{"compound": "the reaction MoH(CO)2* → Mo(CO)2* + H* on Mo(110)", "method": "non-spin-polarized r²SCAN+rVV10//rev-vdW-DF2 in VASP", "remark": "the same calculation in rev-vdW-DF2 missed its lab check; these minima needn't be the lowest", "forward barrier from the local minimum just before the transition state [eV]": 0.177, "reverse barrier from the local minimum just after the transition state [eV]": 0.237}
{"compound": "CHCNC* dissociation into CHC* and CN* on Ru(10-15)", "method": "non-spin-polarized r²SCAN+rVV10//rev-vdW-DF2", "remark": "the same calculation in rev-vdW-DF2 missed its lab check; these minima needn't be the lowest", "forward barrier from the local minimum just before the transition state [eV]": 0.536, "reverse barrier from the local minimum just after the transition state [eV]": 1.417}
{"compound": "the reaction CNH* → NH* + C* on Rh(111)", "method": "non-spin-polarized r²SCAN+rVV10//rev-vdW-DF2", "remark": "the same calculation in rev-vdW-DF2 missed its lab check; these minima needn't be the lowest", "forward barrier from the local minimum just before the transition state [eV]": 1.366, "reverse barrier from the local minimum just after the transition state [eV]": 0.318}